DFT results

| Formula | Space group | System | expt. | Method | Remark | E_f [eV atom⁻¹] |
|---|---|---|---|---|---|---|
| SnO2 (tin oxide) | No. 154 | - | SnO2 (tetragonal, P42/mnm): formation enthalpy = -580.7 kJ/mol (298 K) | MACE-MPA-0 (machine-learned potential) | - | -1.48 |
| MgCuO2 | Cm | - | - | rev-vdW-DF2 | - | -1.60 |
| NaSbTe2 | No. 166 | - | - | r2SCAN meta-GGA | - | -0.54 |
| Mo2SSe3 | P-6m2 | - | - | r²SCAN+D3(BJ) | - | -0.82 |
| In3GaS4 | I422 | - | - | DFT (PBE) | doubtful: it includes the strain energy of another functional's geometry | -0.41 |
| Si4Ge3C | No. 215 | - | - | LAK | doubtful: it includes the strain energy of another functional's geometry | 0.28 |
| Ge3SeTe2 | No. 12 | - | - | DFT-LDA | doubtful: it includes the strain energy of another functional's geometry | -0.12 |
| ZnPbPAs | No. 156 | - | - | PBE+D3 | - | 0.00 |
| GaAlPSb | No. 156 | - | - | DFT (PBEsol) | - | -0.18 |
| Mn5Au4Si6 (manganese gold silicide) | No. 71 | - | - | DFT (PBE) | - | -0.01 |
| intermetallic NiMn | No. 187 | - | - | MACE-MPA-0 (machine-learned potential) | - | 0.06 |
| BaYMn2O5 | P4/mmm | - | - | BLYP | not the ground state; doubtful: it includes the strain energy of another functional's geometry | -2.67 |
| patronite VS4 | No. 15 | - | - | rev-vdW-DF2 | - | -0.70 |
| HfNb2CN2 | P3m1 | - | - | PET-OMAD-S (machine-learned potential) | - | -1.21 |
| CaVBO4 | No. 37 | - | - | PBE+U | - | -2.90 |
| Re2SSe2Te | No. 156 | - | - | DFT-LDA | - | -0.12 |
| Al4Ga4Sb5As3 | P3m1 | - | - | PET-OMat-S (machine-learned potential) | - | -0.21 |
| SrCaSn2O6 (strontium calcium tin oxide) | No. 51 | Pmma order with 67% unlike pairs | - | r²SCAN+D3(BJ) | doubtful: it includes the strain energy of another functional's geometry | -2.59 |
| Ga4PAs2Sb | No. 6 | - | - | r2SCAN meta-GGA | - | -0.37 |
| Ca3BPO3 | No. 194 | - | - | optB86b-vdW | doubtful: it includes the strain energy of another functional's geometry | -2.56 |
| LaScAl2O6 (lanthanum scandium aluminum oxide) | No. 164 | - | - | r2SCAN meta-GGA | - | -3.36 |
| SrPd2As2 | I4/mmm | - | - | DFT (PBE) | - | -0.77 |
| Sc2InAlN4 | R-3m | - | - | DFT (PBE) | doubtful: it includes the strain energy of another functional's geometry | -1.13 |
| Cs2Se | Pnma | - | - | revPBE+D3(BJ) | doubtful: it includes the strain energy of another functional's geometry | -1.08 |
| C3Ge3Si4 | No. 44 | - | - | DFT (PBE) | - | 0.64 |
| Li2CdSiSe4 | I-4 | - | - | r2SCAN meta-GGA | - | -0.97 |
| B2 WMo | No. 221 | started as P4/mmm | - | revPBE | - | -0.01 |
| TiPt2PdSi4 | Pm | - | - | DFT (PBEsol) | doubtful: it includes the strain energy of another functional's geometry | -0.62 |
| Sr4CoMoO8 (strontium cobalt molybdenum oxide) | No. 65 | - | - | PBE+U | - | -2.68 |
| intermetallic Fe4Pd | No. 166 | - | - | DFT (PBE) | - | 0.06 |
| BaAl2ZrO6 (barium aluminum zirconium oxide) | No. 155 | - | - | DFT (PBE) | - | -2.82 |
| NaCdBO3 | No. 15 | - | - | LAK | doubtful: it includes the strain energy of another functional's geometry | -2.08 |